First-principles data

PBE+D3(BJ) run on HfSeTe (P3m1), sheet, 2 layers finished: mean nearest-neighbour distance = 2.735 angstrom, z_max − z_min of the atomic positions = 9.767 angstrom, avg. interlayer spacing = 6.393 angstrom
PBEsol run on orthorhombic TaNbAsP (Imm2), (010) surface, 5.1 Å thick layer finished: mean nearest-neighbour distance = 2.497 angstrom, geometric slab thickness excluding atomic radii = 3.384 angstrom, minimum interatomic distance = 2.444 angstrom
PBE+D3(BJ) run on Pt2SSeTe2 (P3m1), sheet, 3 layers finished: mean nearest-neighbour distance = 2.576 angstrom, z_max − z_min of the atomic positions = 27.32 angstrom, avg. interlayer spacing = 9.781 angstrom
PBEsol run on γ-MoC (P-6m2), (11-20) surface, 5.8 Å film finished: mean nearest-neighbour distance = 2.078 angstrom, geometric slab thickness excluding atomic radii = 4.128 angstrom, minimum interatomic distance = 2.018 angstrom
PBE+D3(BJ) run on monoclinic WSeS (C2/m), 2D slab, 3L finished: mean nearest-neighbour distance = 2.448 angstrom, z_max − z_min of the atomic positions = 16.08 angstrom, avg. interlayer spacing = 6.308 angstrom
PBEsol run on orthorhombic intermetallic AuCuIn8 (C222), (010) surface, 6.0 Å thick layer finished: mean nearest-neighbour distance = 2.730 angstrom, geometric slab thickness excluding atomic radii = 3.055 angstrom, minimum interatomic distance = 2.710 angstrom
PBEsol run on orthorhombic In3Ga2P4As (Imm2), (010) surface, 4.1 Å thick layer finished: mean nearest-neighbour distance = 2.396 angstrom, geometric slab thickness excluding atomic radii = 6.025 angstrom, minimum interatomic distance = 2.290 angstrom
r2SCAN run on orthorhombic ruthenium nickel germanide RuNiGe2 (Pmn21), (010) surface, 11.2 Å thick layer finished: mean nearest-neighbour distance = 2.394 angstrom, geometric slab thickness excluding atomic radii = 10.17 angstrom, minimum interatomic distance = 2.354 angstrom
PBE run on tetragonal intermetallic ZrCrRu2 (P4/mmm), (110) surface, 4.5 Å thick layer finished: mean nearest-neighbour distance = 2.530 angstrom, geometric slab thickness excluding atomic radii = 2.429 angstrom, minimum interatomic distance = 2.474 angstrom
LDA run on wurtzite InSb, (11-20) surface, 6.8 Å thick layer finished: mean nearest-neighbour distance = 2.788 angstrom, geometric slab thickness excluding atomic radii = 5.068 angstrom, minimum interatomic distance = 2.771 angstrom
PBE run on trigonal CrMoCN (P3m1), (11-20) surface, 7.0 Å thick layer (remark: doubtful) finished: mean nearest-neighbour distance = 1.960 angstrom, geometric slab thickness excluding atomic radii = 5.559 angstrom, minimum interatomic distance = 1.874 angstrom
PBE+D3(BJ) run on monoclinic W3NbSe2Te6 (Pm), 2D slab, layer count 1 finished: mean nearest-neighbour distance = 2.684 angstrom, z_max − z_min of the atomic positions = 10.74 angstrom, lattice parameter a = 3.405 angstrom, b-axis lattice constant = 6.259 angstrom
LDA run on eta2-AlCu, (010) surface, 4.0 Å thick layer finished: mean nearest-neighbour distance = 2.454 angstrom, geometric slab thickness excluding atomic radii = 2.221 angstrom, minimum interatomic distance = 2.413 angstrom
PBEsol run on LiIr (P-6m2), (11-20) surface, 6.6 Å film finished: mean nearest-neighbour distance = 2.566 angstrom, geometric slab thickness excluding atomic radii = 5.987 angstrom, minimum interatomic distance = 2.504 angstrom
PBEsol run on tetragonal potassium silver telluride KAgTe (P4/nmm), (100) surface, 14.2 Å thick layer finished: mean nearest-neighbour distance = 2.972 angstrom, geometric slab thickness excluding atomic radii = 12.10 angstrom, minimum interatomic distance = 2.737 angstrom
PBEsol run on tetragonal intermetallic ScTaMnCo (P4mm), (110) surface, 4.3 Å thick layer (remark: doubtful) finished: mean nearest-neighbour distance = 2.362 angstrom, geometric slab thickness excluding atomic radii = 2.584 angstrom, minimum interatomic distance = 2.271 angstrom
PBEsol run on orthorhombic calcium magnesium silicide CaMgSi (Pnma), (001) surface, 8.2 Å thick layer finished: mean nearest-neighbour distance = 2.751 angstrom, geometric slab thickness excluding atomic radii = 6.957 angstrom, minimum interatomic distance = 2.653 angstrom
PBEsol run on rock-salt TiN (Fm-3m), (110) surface, 4.5 Å film finished: mean nearest-neighbour distance = 2.043 angstrom, geometric slab thickness excluding atomic radii = 2.932 angstrom, minimum interatomic distance = 1.997 angstrom
PBE run on CoPdSi2 (P21), (001) surface, 9.3 Å film finished: mean nearest-neighbour distance = 2.349 angstrom, geometric slab thickness excluding atomic radii = 8.170 angstrom, minimum interatomic distance = 2.281 angstrom
PBE run on hexagonal Y2O2S, (11-20) surface, 5.7 Å thick layer finished: mean nearest-neighbour distance = 2.315 angstrom, geometric slab thickness excluding atomic radii = 4.048 angstrom, minimum interatomic distance = 2.151 angstrom
PBE run on hexagonal intermetallic CoCu (P-6m2), (11-20) surface, 3.7 Å thick layer finished: mean nearest-neighbour distance = 2.348 angstrom, geometric slab thickness excluding atomic radii = 2.473 angstrom, minimum interatomic distance = 2.153 angstrom
PBEsol run on HfZrSeS3, 2D slab finished: mean nearest-neighbour distance = 2.553 angstrom, z_max − z_min of the atomic positions = 3.060 angstrom, lattice parameter a = 3.645 angstrom, b-axis lattice constant = 6.299 angstrom, mean bond length at the S site for 3-fold coordination = 2.539 angstrom, mean bond length at the Se site for 3-fold coordination = 2.670 angstrom
PBEsol run on rhombohedral sodium tantalum niobium oxide Na2TaNbO6 (R-3), (11-20) surface, 5.5 Å thick layer finished: mean nearest-neighbour distance = 1.947 angstrom, geometric slab thickness excluding atomic radii = 4.666 angstrom, minimum interatomic distance = 1.786 angstrom
PBEsol run on zinc-blende GaP, (110) surface, 13.5 Å thick layer finished: mean nearest-neighbour distance = 2.337 angstrom, geometric slab thickness excluding atomic radii = 11.95 angstrom, minimum interatomic distance = 2.317 angstrom